DFT results

- antipolar orthorhombic (Pbca) ZrO2 with Ba on 6.25% of the cation sites and compensating vacancies on 3.12% of the O sites, clamped to the polar phase's (111) plane at 0% biaxial strain, in its own lowest orientation, one quasi-random Zr30Ba2O62 cell: r²SCAN+rVV10 average Bader charge of Ba 1.54 e, average Bader charge of Zr 2.68 e, average Bader charge of O -1.34 e
- Pca2₁ Hf0.5Zr0.5O2 with 6.25% Ba on cation sites, compensated by vacancies on 3.12% of O sites, coherent with the (001) plane of the polar phase at +2% biaxial strain, in its own most stable orientation, one SQS supercell (Hf15Zr15Ba2O62): r²SCAN+rVV10 average Bader charge of Ba 1.54 e, average Bader charge of Hf 2.72 e, average Bader charge of Zr 2.67 e, average Bader charge of O -1.35 e
- polar orthorhombic (Pca21) Hf0.5Zr0.5O2 with Ba on 3.12% of the cation sites and compensating vacancies on 1.56% of the O sites, clamped to the polar phase's (111) plane at +2% biaxial strain, in its own lowest orientation, one quasi-random Zr16Hf15BaO63 cell: r²SCAN+rVV10 average Bader charge of Ba 1.54 e, average Bader charge of Hf 2.73 e, average Bader charge of Zr 2.68 e, average Bader charge of O -1.36 e
- Ba+W co-substituted HfO2 with the tetragonal P42/nmc structure (cation-site fractions: 6.25% Ba, 6.25% W), cell and ions relaxed to zero stress, single Hf28Ba2W2O64 SQS cell: r²SCAN+rVV10 (remark: the tetragonal cell is distorted, and is tetragonal only on average) average Bader charge of Ba 1.55 e, average Bader charge of Hf 2.73 e, average Bader charge of W 3.09 e, average Bader charge of O -1.34 e